DFT results

formula & symmetry & system & theory & remark & calculated VBM–CBM gap [eV] \\
\hline
Ba$_{2}$RuAlO$_{6}$ & Fm$\bar{3}$m & - & r²SCAN+SOC & not the ground state & 0.6 \\
Ta$_{2}$Nb$_{2}$Mn & Fmmm & - & PBEsol+DMFT & - & 0.0 \\
MgLaPt2P2 & P-3m1 & on the lattice of MgLaNi2P2 & LDA & - & 0.0 \\
Fr2K3Cl5 & C2/m & - & r2SCAN & - & 5.1 \\
YSc$_{2}$GaN$_{4}$ & Pmmm & constrained to the YSc$_{2}$InN$_{4}$ lattice & mBJ & - & 1.5 \\
In$_{4}$O$_{5}$Te & C2/m & - & HSE06 & - & 0.0 \\
ScCuOS & P4/nmm & under 5 GPa pressure & HSE06 & - & 2.9 \\
cubic strontium fluoride & - & Pnma starting geometry & HSE06 & doubtful: a label or description may not fit the structure that was computed & 9.0 \\